Computed values

[r2SCAN+D3(BJ)] TiSn4S8Se2 (C2/m), sheet, 2 layers: energy of cleavage = 0.3 J m-2
[r2SCAN] double perovskite strontium copper tungstate, (100) face, 8.0 Å thick: surface energy γ = 1.1 J m-2
[r2SCAN] Hf₆GaBi₂ (P-62m): mean density of states in a window of roughly ±0.2 eV centred on EF = 0.312 states/eV per atom
[r2SCAN+SOC] TaSiC₂ (Cm), (010) face, 4.9 Å thick: mean density of states in a window of roughly ±0.2 eV centred on EF = 0.189 states/eV per atom
[BEEF-vdW] ordered SrSe₀.₈Te₀.₂ (I4/m), (001) face, 9.4 Å thick (remark: doubtful: it includes the strain energy of another functional's geometry): surface energy γ = 0.4 J m-2
[r2SCAN+D3(BJ)] GeBiTe₃ (P-31m), nanosheet, N = 4 layers: mean nearest-neighbour distance = 2.668 Å, vertical height h between the lowest and highest atoms = 25.90 Å, average interlayer spacing = 7.293 Å
[PBEsol] CoNiSi (Pnma), (110) surface, 8.8 Å film: mean density of states in a window of roughly ±0.2 eV centred on EF = 0.907 states/eV per atom, DOS spin polarization near EF = -12.73 %, maximum local spin moment = 1.190 Bohr magnetons
[r2SCAN] Y8C2Bi3Sb (Amm2): V/N = 26 Å3/atom
[PBEsol] Sc₂IrAl (P4/mmm), (110) face, 11.6 Å thick: theoretical E_gap = 0.0 eV
[GAM] BaRu2Ge2 (Fddd), (010) surface, 10.5 Å film: mean density of states in a window of roughly ±0.2 eV centred on EF = 0.668 states/eV per atom
[EAM (force field)] AgCu₃Al₃ (R3m): lowest ω_opt(Γ) (< 0 if imaginary) = 43.90 cm^-1
[PBEsol] ordered W₁.₅Mo₁.₅Al (Pmm2), Mn_W (site 1 of 2), 1 out of 12: mean density of states in a window of roughly ±0.4 eV centred on EF = 0.456 states/eV per atom